Simulation summary

When VPd₉Zn₂ (No. 123) is calculated with r2SCAN, the density of states within about 0.4 eV of the Fermi level is 0.835 states/eV per atom.
We ran LDA on a neutral Ag-on-Sc antisite in Sc2Ag2SnS6 (C2/m) (33-atom cell, from the pure elements) (remark: doubtful: it includes the strain energy of another functional's geometry) and found that its formation energy is 5.39 eV.
When the ordered In₀.₅Al₀.₅P₀.₅As₀.₅(010) surface (No. 25) (film 10.2 angstroms in thickness) is calculated with HSE06, the ionization potential is 5.54 eV.
We ran r2SCAN+rVV10+SOC on the IrPtGe₄(110) surface (No. 141) (film 4.2 angstroms in thickness) and found that its work function is 4.68 eV.
We ran r2SCAN on As substituting for Sn in CaPtSn (P31m) (1 in 9) and found that its lattice constant a is 7.387 Å, its lattice constant c is 4.157 Å, its mean distance from the doped site to its 4 nearest neighbours is 2.777 Å and its change in volume per atom is -1.250 %.
We ran r2SCAN on substitutional Ir on the Ta site (6-fold site) in Ta₃B₂ (No. 127) (1 out of 18) and found that its lattice constant a is 6.169 Å, its lattice constant c is 3.279 Å, its mean distance from the doped site to its 6 nearest neighbours is 2.471 Å and its change in volume per atom is -0.709 %.
When the cubic Zr₂C(001) surface (film 9.3 angstroms in thickness) is calculated with r2SCAN+SOC, the work function is 3.50 eV.
We ran HSE06 on the Zr₃In₂Al(110) surface (No. 123) (film 8.7 angstroms in thickness) and found that its work function is 3.87 eV.